1. α-cristobalite SiO2(101) with 4.9 single silanols per nm², band of the bend of OH bonded to Si (mixed with the Si-O stretch of OH bonded to Si; motion of the slab's own bonds; the 3rd highest in wavenumber of 3 such; one mode per cell) at the reacting site after the step Hf-O-H* + ZnEt2 → Hf-O-ZnEt* + C2H6 (earlier: HfCl4 binds at O-H and loses Cl as HCl, then H2O replaces the grafted group's Cl with OH, releasing HCl (three times)), 1.6 nm² cell: rev-vdW-DF2 (remark: not checked against measurements; the product may have lower forms) infrared intensity (per cell, field normal to the surface) 58 km/mol